Computed values

Task: estimate the HSE06 hybrid DFT result for Pt on Si's site next to interstitial O in diamond cubic Si in Fd-3m (in its lowest form at each charge) (remark: a charge isn't stable at this strain).
Answer: charge transition level ε(+1/0) relative to the VBM at -2% biaxial strain in the (001) plane, most favorable defect orientation -0.173 eV, charge transition level ε(+1/0) relative to the VBM at +2% biaxial strain in the (001) plane, most favorable defect orientation -0.119 eV and thermodynamic transition level (+1/0) relative to the valence band maximum, uniaxial stress along [110] giving -1% strain, energetically preferred orientation -0.022 eV